Computed values

[r²SCAN] Ca3 In1 Li1 in Cmcm, No. 63: formation energy per atom = -0.29 eV atom⁻¹
[r²SCAN] Ag1 Cu1 Ge1 Hg1 Te4 in I-4, No. 82: mean free path above which phonons carry half of the heat at 300 K (Boltzmann transport, r²SCAN) = 114.1 nm, 4ph scattering rate Γ_4ph normalised by the total rate for heat-carrying modes at 300 K (BTE with r2SCAN force constants) = 22.0 %
[r2SCAN+rVV10] Ga2 Ru1 in Fddd, No. 70: density = 9.60 g cm⁻³, formation energy with respect to competing phases = -85 meV/atom, E_coh = 4.71 eV atom⁻¹
[r2SCAN+U] Ba3MoO6 in P21/c, (11-2) surface: specific surface energy = 0.66 J m-2
[self-consistent phonons (a learned potential corrected by r2SCAN, on DFT's structure as the potential relaxed it when warm)] Ca1 F6 Ni1 in R-3, No. 148: SCPH phonon free energy at 300 K using a machine-learned potential corrected to r2SCAN = 25.0 meV/atom, SCPH volume V at T = 300 K with an interatomic potential corrected to the r2SCAN level = 13.06 Å3/atom, anharmonicity measure σ at 300 K from SCPH with an r2SCAN-corrected potential = 0.246
[r²SCAN] orthorhombic La2TiO5: density = 5.44 g cm⁻³, formation energy with respect to competing phases = -24 meV/atom, E_coh = 7.02 eV atom⁻¹ [experiment: density 5500 kg/m³]
[r2SCAN+rVV10] Ni3InSnSe2 in R-3m: Ep,mid/Ep,max of the three principal plasma energies = 1, α_sol (flat surface) = 49 %, T_vis (daylight, 10 nm thick film) = 31 %, localised surface plasmon Q factor (−ε1/ε2) for 633 nm light = 0.00, spectral reflectance at 633 nm = 50 %, reflectivity difference ΔR between polarisations at λ = 633 nm = 14 points
[HSE06] Ag2 Hg1 Se3 Sn1 Te1 in P1, No. 1: computed smallest valence-to-conduction band separation at the same k-point = 0.43 eV